Computed values

Compound	Symmetry	Method	Density [g/cm³]	Energy above competing phases [meV/atom]	States at Fermi level [per eV per atom]
DyInPt	Pnma	r2SCAN	12.09	26	0.46